Calculated properties

## BeZnTe2 (space group Pmn21, orthorhombic)
r²SCAN results
G_VRH: 32.98 GPa
Young's modulus (Voigt–Reuss–Hill average): 82.37 GPa
νH: 0.249
isotropic aggregate VP: 4.273 km s⁻¹
polycrystalline transverse sound velocity: 2.472 km s⁻¹
θD^el: 278.1 K